Compound	Space group	Case	Functional	Remark	Electronic density of states near the Fermi level (within about 0.2 eV) [states/eV per atom]
iron cobalt telluride FeCoTe2	#115	2D slab, 3L	rev-vdW-DF2	doubtful	0.683